crystal & symmetry & theory & net magnetization [T] \\
\hline
NaNpS₂ (sodium neptunium sulfide) & I4₁/amd & DFT-r2SCAN & 0.49 \\